{"formula": "cubic magnesium oxide", "sg": "Fm-3m", "case": "in shear on (110) along [1-10], other stresses relaxed", "xc": "PBEsol", "remark": "not checked against measurements; in r2SCAN an instability sets in before the peak", "γ_eng at τ_peak [%]": 28}
{"formula": "Au", "sg": "Fm-3m", "case": "in shear on (001) along [100], other stresses relaxed", "xc": "PBEsol", "remark": "not checked against measurements; so low a stress is rough, and there may be a later peak", "γ_eng at τ_peak [%]": 6.1}
{"formula": "hexagonal silicon carbide", "sg": "P63mc", "case": "4H polytype, in shear on (11-20) along [0001], other stresses relaxed", "xc": "r2SCAN", "remark": "not checked against measurements; in r2SCAN an instability sets in before the peak", "γ_eng at τ_peak [%]": 36.5}
{"formula": "TaN", "sg": "P-6m2", "case": "WC-type structure, in shear on (0001) along [1-100], other stresses relaxed", "xc": "PBEsol", "remark": "not checked against measurements", "γ_eng at τ_peak [%]": 15.4}